Calculated properties

## ordered IrGe$_{0.25}$Si$_{0.75}$ in Pm, No. 6
PET-OMat-S (machine-learned potential) results
minimum optical phonon frequency ω$_{min}$ at the Γ point (imaginary modes negative): 83.64 cm-1

## ordered InAs$_{0.25}$Sb$_{0.75}$ in P$\bar{4}$m2, No. 115, P = 2 GPa
DFT (PBE) results
minimum optical phonon frequency ω$_{min}$ at the Γ point (imaginary modes negative): 34.57 cm-1

## LiTlBr$_2$ in P4/mmm, No. 123
PET-OMAD-S (machine-learned potential) results
minimum optical phonon frequency ω$_{min}$ at the Γ point (imaginary modes negative): -159.6 cm-1

## Cu$_3$TaSe$_4$ in P$\bar{4}$3m, No. 215
r2SCAN meta-GGA results
minimum optical phonon frequency ω$_{min}$ at the Γ point (imaginary modes negative): 70.18 cm-1

## Cd$_2$HgZn$_3$Te$_6$ in P3m1, No. 156
Stillinger-Weber (force field) results
minimum optical phonon frequency ω$_{min}$ at the Γ point (imaginary modes negative): 23.06 cm-1

## ordered MoSe$_{0.5}$S$_{1.5}$, 2D form, +0.8% in-plane biaxial strain
CHGNet 0.3.0 (machine-learned potential) results
minimum optical phonon frequency ω$_{min}$ at the Γ point (imaginary modes negative): 117.5 cm-1

## ordered Sn$_{0.5}$Si$_{0.5}$O$_2$ in I4$_1$/amd, No. 141
DFT (PBEsol) results
minimum optical phonon frequency ω$_{min}$ at the Γ point (imaginary modes negative): 128.1 cm-1
average high-frequency dielectric constant: 3.909
polarization-averaged long-wavelength refractive index: 1.977
n$_e$ − n$_o$: 0.016

## ordered In$_{0.5}$Ga$_{0.5}$Sb in P3m1, No. 156, P = 2 GPa
PET-OMat-S (machine-learned potential) results
minimum optical phonon frequency ω$_{min}$ at the Γ point (imaginary modes negative): 26.06 cm-1

## Ge$_{11}$Sn in P3m1, No. 156
GFN1-xTB (tight binding) results
minimum optical phonon frequency ω$_{min}$ at the Γ point (imaginary modes negative): 28.34 cm-1

## KNbSe3 in R3m
DFT (PBEsol) results
minimum optical phonon frequency ω$_{min}$ at the Γ point (imaginary modes negative): 32.32 cm-1

## NbFeSb in F-43m
DFT (PBE) results
minimum optical phonon frequency ω$_{min}$ at the Γ point (imaginary modes negative): 200.6 cm-1

## ZrNbN$_2$ in P4/mmm, No. 123, ε$_{biax}$ = -2.4% in the (110) plane
SevenNet-l3i5 (machine-learned potential) results
minimum optical phonon frequency ω$_{min}$ at the Γ point (imaginary modes negative): 104.4 cm-1

## HfTiO4 in P-4m2, on the lattice of HfZrO4
DFT (PBE) results
minimum optical phonon frequency ω$_{min}$ at the Γ point (imaginary modes negative): -163.4 cm-1
average high-frequency dielectric constant: 6.798
polarization-averaged long-wavelength refractive index: 2.607
n$_e$ − n$_o$: -0.399
expt.: HfTiO4 (orthorhombic, Pbcn): refractive index 2.08 (film, at 550 nm, as deposited, XPS Hf:Ti 0.48:0.52)

## ordered In$_{0.5}$Ga$_{0.5}$As in P3m1, No. 156
DFT (PBE) results
minimum optical phonon frequency ω$_{min}$ at the Γ point (imaginary modes negative): 45.06 cm-1

## BiRuO$_3$ in R3c, No. 161
DFT (PBEsol) results
minimum optical phonon frequency ω$_{min}$ at the Γ point (imaginary modes negative): 85.15 cm-1

## Na$_2$LiS$_3$ in Amm2, No. 38
PET-OMat-S+D3(BJ) (machine-learned potential) results
minimum optical phonon frequency ω$_{min}$ at the Γ point (imaginary modes negative): -89.69 cm-1

## MoSSe, 2D form
revPBE results
minimum optical phonon frequency ω$_{min}$ at the Γ point (imaginary modes negative): 118.3 cm-1

## rhombohedral Sb2Se3 in R-3m
PBE+D3(BJ) results
minimum optical phonon frequency ω$_{min}$ at the Γ point (imaginary modes negative): 54.69 cm-1

## ordered Sn$_{0.5}$Ge$_{0.5}$S in Pmc2$_1$, No. 26
rev-vdW-DF2 results
minimum optical phonon frequency ω$_{min}$ at the Γ point (imaginary modes negative): 41.03 cm-1

## LaYSc$_2$O$_6$ in R32, No. 155
SevenNet-l3i5+D3(BJ) (machine-learned potential) results
minimum optical phonon frequency ω$_{min}$ at the Γ point (imaginary modes negative): -140.6 cm-1

## NaLiAl$_2$O$_4$ in C2/m, No. 12
SevenNet-l3i5+D3(BJ) (machine-learned potential) results
minimum optical phonon frequency ω$_{min}$ at the Γ point (imaginary modes negative): 205.9 cm-1

## Ga2NbSbO8 in Cm, on the lattice of Al2NbSbO8
DFT (PBEsol) results
minimum optical phonon frequency ω$_{min}$ at the Γ point (imaginary modes negative): 93.45 cm-1
average high-frequency dielectric constant: 4.283
polarization-averaged long-wavelength refractive index: 2.070

## CdCoAl$_4$ in Pmma, No. 51
MACE-MPA-0 (machine-learned potential) results
minimum optical phonon frequency ω$_{min}$ at the Γ point (imaginary modes negative): 33.77 cm-1

## LiBaH$_3$ in Pm$\bar{3}$m, No. 221
SevenNet-0 (machine-learned potential) results
minimum optical phonon frequency ω$_{min}$ at the Γ point (imaginary modes negative): 238.7 cm-1

## TiW in Cmmm, No. 65
PET-MAD-S 1.6 (machine-learned potential) results
minimum optical phonon frequency ω$_{min}$ at the Γ point (imaginary modes negative): 141.7 cm-1

## HfMoN in P3m1, No. 156
SevenNet-l3i5 (machine-learned potential) results
minimum optical phonon frequency ω$_{min}$ at the Γ point (imaginary modes negative): 126.9 cm-1

## ordered Ta$_{0.5}$Nb$_{0.5}$As in Imm2, No. 44, ε$_{biax}$ = +0.5% in the (001) plane
PET-OMat-S (machine-learned potential) results
minimum optical phonon frequency ω$_{min}$ at the Γ point (imaginary modes negative): 130.4 cm-1

## B$_2$NP in P$\bar{4}$m2, No. 115
PBE+D3(BJ) results
minimum optical phonon frequency ω$_{min}$ at the Γ point (imaginary modes negative): 415.9 cm-1

## AgCuHgI$_4$ in P222, No. 16, ε$_{biax}$ = +0.8% in the (100) plane
DFT (PBE) results
minimum optical phonon frequency ω$_{min}$ at the Γ point (imaginary modes negative): 27.04 cm-1

## Ba$_2$TiSnO$_6$ in Fm$\bar{3}$m, No. 225, ε$_{biax}$ = -2.4% in the (001) plane
rigid-ion Morse (force field) results
minimum optical phonon frequency ω$_{min}$ at the Γ point (imaginary modes negative): 125.4 cm-1

## alpha-GeTe in R3m, No. 160
PET-OMat-S (machine-learned potential) results
minimum optical phonon frequency ω$_{min}$ at the Γ point (imaginary modes negative): 98.33 cm-1

## CdZnSeTe in R3m, No. 160, in the unit cell of MgZnSeTe
DFT (PBEsol) results
minimum optical phonon frequency ω$_{min}$ at the Γ point (imaginary modes negative): 34.61 cm-1